First-principles data

crystal; space group; system; functional; remark; result
CSi; P63mc, no. 186; V occupying the Si lattice site at a (4,4)-type quadruple Shockley fault lying in the (0001) plane, 4H polytype, Zhdanov notation read towards the Si face, charge state +1, referenced to its bulk cubic site on the lower-energy side of the polar fault; r²SCAN (VASP); "not checked against measurements; uncertain by about 0.01 eV from the potential step across the fault"; "site energy (0.9 Å from the fault's middle towards the anion face, in hexagonal stacking) 0.125 eV; site energy (1.6 Å from the fault's middle towards the cation face, in cubic stacking) 0.130 eV; site energy (3.5 Å from the fault's middle towards the anion face, in cubic stacking) 0.081 eV; site energy (4.1 Å from the fault's middle towards the cation face, in cubic stacking) 0.163 eV; site energy (14.2 Å from the fault's middle towards the cation face, in hexagonal stacking) 0.267 eV"
bare W(110); -; "surface W atom (bonded to 10 W, and to C and O of the adsorbate; 0.1 Å above the adsorbate-free surface's top heavy atom; one of 2 alike) beside the adsorbed product of the step CoCp(CO)2 → Co(C5H5)(CO)* + CO*, coverage 0.88 per nm²"; PBEsol ΔSCF on r²SCAN+rVV10 geometries; "its lab check passed, but had no case like this; the product may have lower forms"; "core-level W 4f7/2 binding energy (from the Fermi level, calibrated to one measured line) 31.38 eV; core-level W 4f7/2 binding-energy shift (relative to the substrate's own line) -0.02 eV"